Calculated properties

H₂NiO₂ (#164), nanosheet, 3 ML by rev-vdW-DF2 -> electron effective mass m* 0.80 m₀
hafnium titanium sulfide HfTiS₄ (#10), nanosheet, 2 ML by r²SCAN (remark: doubtful) -> electron effective mass m* 0.47 m₀
3R-WS₂ (#160), nanosheet, 1 ML by revTPSS -> electron effective mass m* 0.30 m₀
Zn₂SnSiO₆ (#148) by GGA-PBEsol -> electron effective mass m* 0.25 m₀
B₆P₅N (#157) by GFN1-xTB (tight binding) -> electron effective mass m* 0.91 m₀
indium gallium sulfide InGaS₂ (#164), nanosheet, 3 ML by r²SCAN+rVV10 -> electron effective mass m* 0.21 m₀
BaSrZrTiO₆ (#216) by r²SCAN -> electron effective mass m* 0.67 m₀
Sn2GeZnO4 (Pm) by rVV10 -> electron effective mass m* 0.68 m₀
indium gallium aluminum phosphide InGa₂Al₃P₆ (#157) by GGA-PBEsol -> electron effective mass m* 0.30 m₀
ZnCdHfGeO₆ (#146) by GGA-PBE -> electron effective mass m* 0.28 m₀
MgZn₃S₃Te (#38) by LDA -> electron effective mass m* 0.16 m₀
SnSiO4 (C2221) by revPBE+D3(BJ) -> electron effective mass m* 0.61 m₀
Al₄As₃P (#215) by rSCAN -> electron effective mass m* 0.31 m₀
Hf₄SiGe₃O₁₆ (#215) by GGA-PBE -> electron effective mass m* 0.72 m₀
Li₄TaBiNbVO₁₂ (#146) by GGA-PBEsol -> electron effective mass m* 1.72 m₀
In₃Ga₉TeSe₂S₉ (#157) by r²SCAN+rVV10 -> electron effective mass m* 0.19 m₀